Computed values

Within ωB97M-V//ωB97X-D3(BJ), gaseous SbH2(OiPr) (name: dihydrido(isopropoxo)antimony) is found to have a Sb 5p share of the extra electron's orbital in the relaxed anion of 70 %, a O 2p share of the extra electron's orbital in the relaxed anion of 14 %, a H 1s share of the extra electron's orbital in the relaxed anion of 8 % and a root-mean-square radius of the extra electron's orbital in the relaxed anion of 2.1 Å. gaseous Sb(CF3) (name: (trifluoromethyl)antimony) was studied in ωB97M-V//ωB97X-D3(BJ), where its Sb 5p share of the extra electron's orbital in the relaxed anion equals 95 % and its root-mean-square radius of the extra electron's orbital in the relaxed anion equals 1.9 Å.